* rutile (O₂Ti), +1.5% shear strain between [100] and [001]: DFT (LDA) hole mass (harmonic mean over directions) 2.724 m_e, energy relative to the unstrained cell 0.901 meV/atom, shear stress 1.907 GPa; vs lab value: unstrained O2Ti (anatase, I41/amd): hole mass = 0.8 m_e (298 K)
* NiPt7Si8 (Pm): DFT-PBE mean distance from the Ni site to its 10 nearest neighbours 2.617 Å
* Ba₃NiO₉Ta₂ (P3̄m1, trigonal): DFT (r2SCAN) largest spin moment on one atom 1.699 μB
* TiTaS2Te2, sheet: DFT (LDA) calculated band gap 0.00 eV